| Compound | Case | Method | Remark | Removal energy (at the easiest site found, with any ligands taken from the surface) [eV] |
|---|---|---|---|---|
| GaN(10-10), with one F on each top Ga and one H on each top N, after replacing 4.1 N per nm² by 3 F each | removal of one surface atom as GaF3(g), 0.99 nm² cell | r2SCAN+rVV10 | not checked against measurements; an upper bound | 2.44 |
| initially bare 4H-SiC(11-20) slab + 11.2 H nm⁻² | removal of one surface atom as CH4(g), 1.07 nm² cell | r2SCAN+rVV10 | not checked against measurements; an upper bound | 4.76 |
| Ir(111) surface carrying 1.3 adsorbed oxygen atoms per nm², with no termination before adsorption | removal of one surface atom as Ir(g), 0.76 nm² cell | r2SCAN+rVV10 | not checked against measurements; an upper bound | 9.12 |
| Si(111)-(2×2) with adatoms and rest atoms, originally bare, with an adsorbed HBr density of 5.9 nm⁻² | removal of one surface atom as SiBr4(g), 1.53 nm² cell | r2SCAN+rVV10 | not checked against measurements; a rebuilt layer, which a real surface needn't reach; an upper bound | 2.97 |
| Cl-saturated Ge(111) (one Cl bonded to each top Ge atom) after 1.6 Cl per nm² has been adsorbed | removal of one surface atom as GeCl4(g), 1.25 nm² cell | rev-vdW-DF2//r2SCAN+rVV10 | not checked against measurements; a rebuilt layer, which a real surface needn't reach; an upper bound | 1.06 |
| initially clean β-Si3N4(10-10) with 13.6 H/nm² adsorbed | removal of one surface atom as NH3(g), 1.32 nm² cell | rev-vdW-DF2//r2SCAN+rVV10 | not checked against measurements; a rebuilt layer, which a real surface needn't reach; an upper bound | 0.38 |
| originally bare NbN(100) in which 5.2 N per nm² were replaced by 3 F apiece | removal of one surface atom as NbF5(g), 0.78 nm² cell | r2SCAN+rVV10 | not checked against measurements; a rebuilt layer, which a real surface needn't reach; an upper bound; the slab may be too thin | 3.96 |
| rearranged form of bare C54-TiSi2(001), after adsorbing 3.8 O per nm² | removal of one surface atom as Ti(g), 1.57 nm² cell | rev-vdW-DF2//r2SCAN+rVV10 | not checked against measurements; a rebuilt layer, which a real surface needn't reach; an upper bound | 7.55 |
| tetragonal SrTiO3(001) with a SrO top layer, initially bare, after 5.0 HF per nm² are adsorbed | removal of one surface atom as H2O(g), 1.21 nm² cell | RPBE//r2SCAN+rVV10 | not checked against measurements; a rebuilt layer, which a real surface needn't reach; an upper bound | 0.92 |
| W(110) precovered with 0.5 ML O in threefold hollow sites (2×1), with 10.6 F/nm² then adsorbed | removal of one surface atom as WF5(g), 1.13 nm² cell | rev-vdW-DF2//r2SCAN+rVV10 | not checked against measurements; a rebuilt layer, which a real surface needn't reach; an upper bound | 2.12 |
| Ru(10-10) surface carrying 6.5 adsorbed sulfur atoms per nm², with no termination before adsorption | removal of one surface atom as Ru(g), 0.92 nm² cell | rev-vdW-DF2//r2SCAN+rVV10 | not checked against measurements; an upper bound; r2SCAN+rVV10's magnetism here may be an artefact | 8.15 |
| Ag(111) surface carrying 4.6 adsorbed nitrogen atoms per nm², with no termination before adsorption | removal of one surface atom as Ag(g), 0.86 nm² cell | rev-vdW-DF2//r2SCAN+rVV10 | not checked against measurements; a rebuilt layer, which a real surface needn't reach; an upper bound; r2SCAN+rVV10's magnetism here may be an artefact | 2.30 |